Compound & Case & Functional & Remark & Arrhenius activation energy of the reaction from the adsorbed state at 400 °C [eV] & log10 k_fwd (k_fwd in s⁻¹, adsorbed reactant) at 400 °C & log10 of the one-way (forward) rate per site in s⁻¹ at 400 °C, with no reverse reaction \\
\hline
bare TiN(100) surface & reaction MoCl5 → MoCl4* + Cl* at a full inhibitor layer of octylphosphonic acid (bound by OctPO3H2 → PC8H18O3* + ½ H2; 5.0 per nm²), 1.78 nm² supercell, gas pressure 10 Pa & transition-state theory on optB88-vdW//r2SCAN+rVV10 & not checked against measurements; an unconfirmed saddle; the adsorbed precursor is ionized, so this holds only at about one per cell; with estimated vibrations & 1.16 & 2.1 & -3.4 \\